Calculated properties

Mo1 S2, interstitial fluorine (F<sub>i</sub>) diffusion, bulk 2H, singly negative by RPA+ on r2SCAN's orbitals (remark: r2SCAN's barrier changed by -0.11 eV from the smaller supercell to the larger, so it may not be converged in the cell's size; this method missed its lab check) => migration barrier (within the (0 0 1) plane) 1.15 eV
O2 Zr1 (P2<sub>1</sub>/c, monoclinic), interstitial germanium (Ge<sub>i</sub>) diffusion, monoclinic, net charge +4 by hybrid DFT (HSE06) => migration barrier (within the (1 0 0) plane) 2.69 eV
Al1 N1 (P6<sub>3</sub>mc, hexagonal), interstitial bromine (Br<sub>i</sub>) diffusion, wurtzite, singly positive by hybrid DFT (HSE06) (remark: In r2SCAN another form that isn't compact lies up to 0.2 eV below the one that the barrier counts from) => migration barrier (in all three dimensions) 1.74 eV
Hf1 O2, interstitial titanium (Ti<sub>i</sub>) diffusion, polar orthorhombic, doubly positive, unpaired electrons: 2 by hybrid DFT (HSE06) (remark: r2SCAN's barrier changed by +0.40 eV from the smaller supercell to the larger, so it may not be converged in the cell's size; If the spin changes on the way, to 0 unpaired electrons, the barrier in r2SCAN could be as low as 2.57 eV; In earlier runs, with structures that HSE06 relaxed itself, its barrier was 2.74 eV, so r2SCAN's may not suit this or the later methods; this method missed its lab check) => migration barrier (along [0 0 1]) 2.94 eV
In1 P1, interstitial lithium (Li<sub>i</sub>) diffusion, zinc-blende, singly positive by RPA+ on r2SCAN's orbitals => migration barrier (in all three dimensions) 0.62 eV
ZnTe, In migration by the interstitial mechanism, zinc-blende, charge +3 by DFT (r2SCAN) (remark: In r2SCAN a form with the displaced host atom further from the guest, or the host further rearranged, lies up to 0.9 eV below the lowest compact form; this method missed its lab check) => migration barrier (in all three dimensions) 0.57 eV
B1 N1, interstitial zirconium (Zr<sub>i</sub>) diffusion, zinc-blende, doubly positive by hybrid DFT (HSE06) (remark: this method missed its lab check) => migration barrier (in all three dimensions) 3.70 eV
B1 BaO, barium diffusion via vacancies, ion charge: 2, path: the easiest by HSE06 on a learned potential's paths => migration barrier 1.27 eV
O1 Zn1 (P6<sub>3</sub>mc, hexagonal), interstitial antimony (Sb<sub>i</sub>) diffusion, wurtzite, triply positive by hybrid DFT (HSE06) (remark: In r2SCAN a form with the displaced host atom further from the guest, or the host further rearranged, lies up to 0.3 eV below the lowest compact form) => migration barrier (within the (0 0 1) plane) 0.98 eV
Ag3 P1 S4 (P-43n, cubic), silver diffusion via vacancies, ion charge: 1, path: the easiest by r2SCAN on a learned potential's paths => migration barrier 0.16 eV
Gd3 O12 Sc5 (Ia-3d, cubic), gadolinium diffusion via vacancies, ion charge: 3, path: the easiest by r2SCAN on a learned potential's paths => migration barrier 2.71 eV
Se2 W1 (P6<sub>3</sub>/mmc, hexagonal), interstitial germanium (Ge<sub>i</sub>) diffusion, bulk 2H, doubly positive by DFT (r2SCAN) (remark: r2SCAN's barrier changed by -0.14 eV from the smaller supercell to the larger, so it may not be converged in the cell's size) => migration barrier (within the (0 0 1) plane) 1.12 eV, upper bound on the migration barrier (in all three dimensions) 3.85 eV
Ga1 Sb1 (F-43m, cubic), interstitial sulfur (S<sub>i</sub>) diffusion, zinc-blende, net charge 0 by DFT (r2SCAN) (remark: The final single points moved r2SCAN's barrier by -0.23 eV, so it depends on the k-points, or on which electronic state a run finds) => migration barrier (in all three dimensions) 0.81 eV
N2 O1 Si2 (Cmc2<sub>1</sub>, orthorhombic), interstitial calcium (Ca<sub>i</sub>) diffusion, orthorhombic, doubly positive by hybrid DFT (HSE06) => migration barrier (along [0 0 1]) 1.03 eV
Hf1 O4 Zr1 (Pc, monoclinic), interstitial iron (Fe<sub>i</sub>) diffusion, ordered ferroelectric, triply positive, unpaired electrons: 1 by hybrid DFT (HSE06) (remark: If the spin changes on the way, to 3 unpaired electrons, the barrier in r2SCAN in the smaller cell could be as low as 2.37 eV; If the spin changes on the way, to 5 unpaired electrons, the barrier in r2SCAN could be as low as 2.23 eV; If the spin changes on the way, to 5 unpaired electrons, the barrier in HSE06 could be as low as 2.06 eV) => migration barrier (along [1 0 0]) 3.26 eV
O4 Si1 Zr1 (I4<sub>1</sub>/amd, tetragonal), interstitial sulfur (S<sub>i</sub>) diffusion, zircon-type, doubly negative by hybrid DFT (HSE06) (remark: In r2SCAN a form with the displaced host atom further from the guest, or the host further rearranged, lies up to 0.7 eV below the lowest compact form) => migration barrier (along [0 0 1]) 0.36 eV
C1 W2 (P-31m, trigonal), tungsten diffusion via vacancies, path: the easiest by r2SCAN on a learned potential's paths => migration barrier 2.75 eV
Mg1 O1, V<sub>Mg</sub>-mediated Cd<sub>Mg</sub> diffusion, rock-salt, doubly negative by hybrid DFT (HSE06) (remark: this method missed its lab check) => migration barrier (in all three dimensions) 2.02 eV
Ga1 P1, interstitial cobalt (Co<sub>i</sub>) diffusion, zinc-blende, singly positive, unpaired electrons: 2 by hybrid DFT (HSE06) => migration barrier (in all three dimensions) 0.68 eV
SnO (P4/nmm), Cr migration by the interstitial mechanism, tetragonal, charge +1, unpaired electrons: 3 by hybrid DFT (HSE06) (remark: If the spin changes on the way, to 5 unpaired electrons, the barrier in r2SCAN could be as low as 1.24 eV; If the spin changes on the way, to 5 unpaired electrons, the barrier in HSE06 could be as low as 1.06 eV) => migration barrier (within the (0 0 1) plane) 1.79 eV
GaAs (F-43m), S migration by the interstitial mechanism, zinc-blende, charge 0 by DFT (r2SCAN) => migration barrier (in all three dimensions) 0.79 eV
Ru (P6<sub>3</sub>/mmc, hexagonal), V<sub>Ru</sub>-mediated Cr<sub>Ru</sub> diffusion, hcp by DFT (r2SCAN) => migration barrier (in all three dimensions) 2.06 eV, top of the highest hop in which the guest moves 1.30 eV, activation energy of diffusion 4.96 eV, vacancy formation energy 2.89 eV, solute-vacancy binding energy (positive if they attract) -0.01 eV
Al9 Co2 Eu1 (P6/mmm, hexagonal), interstitial aluminum (Al<sub>i</sub>) diffusion, path: the easiest by r2SCAN on a learned potential's paths => migration barrier 0.51 eV
P5 Y1 (P2<sub>1</sub>/m, monoclinic), yttrium diffusion via vacancies, ion charge: 3, path: the easiest by r2SCAN on a learned potential's paths => migration barrier 1.75 eV
B2 Ca3 Ga1 Ni6 (R-3m, rhombohedral), nickel diffusion via vacancies, path: the easiest by r2SCAN on a learned potential's paths => migration barrier 1.61 eV
FeSi-type RuSi (P2<sub>1</sub>3, cubic), ruthenium diffusion via vacancies, path: the easiest by HSE06 on a learned potential's paths => migration barrier 3.01 eV
Ga2 O3 (C2/m, monoclinic), interstitial boron (B<sub>i</sub>) diffusion, β-phase, triply positive by hybrid DFT (HSE06) => migration barrier (along [0 1 0]) 1.14 eV
TiC (Fm-3m), Ag migration by the vacancy mechanism, rock-salt, on Ti's site, paired with a vacancy of Ti by DFT (r2SCAN) (remark: The search reached its limit of time before it had tried every likely hop, so a lower path is likelier than usual; The C atoms round a vacancy of Ti can bond to each other in many ways, of which a search meets only some) => migration barrier (in all three dimensions) 5.74 eV
O2 Ti1 (I4<sub>1</sub>/amd, tetragonal), V<sub>O</sub>-mediated F<sub>O</sub> diffusion, anatase, triply positive by DFT (r2SCAN) (remark: The guest and the vacancy have formal charges of one sign, so they may repel, and be kept together only by the definition; The lowest form's or the saddle's largest moves, in the smaller cell and then in HSE06, add up to over 0.8 Å, so HSE06's value is less sure) => migration barrier (in all three dimensions) 1.46 eV, top of the highest hop in which the guest moves 0.67 eV
In2O3, Cu migration by the interstitial mechanism, bixbyite, charge +2, unpaired electrons: 1 by RPA+ on HSE06's orbitals (remark: this method missed its lab check) => migration barrier (in all three dimensions) 0.36 eV
As1 B1, interstitial titanium (Ti<sub>i</sub>) diffusion, zinc-blende, net charge 0, unpaired electrons: 2 by RPA+ on r2SCAN's orbitals (remark: r2SCAN's own value at that k-point differs by 0.39 eV from that with the cell's usual sampling, so the defect's levels disperse or its state differs; this method missed its lab check) => migration barrier (in all three dimensions) 2.99 eV
La2 O3, V<sub>O</sub>-mediated F<sub>O</sub> diffusion, hexagonal, singly positive by RPA+ on r2SCAN's orbitals (remark: At the highest saddle the closed shell isn't the lowest electronic state; In r2SCAN a state with 2 unpaired electrons is lower at the lowest form or the saddle, and no path was calculated in it; r2SCAN's gap at that k-point is only 0.42 eV in one structure, and the RPA is unsure at small gaps; this method missed its lab check) => migration barrier (within the (0 0 1) plane) 2.03 eV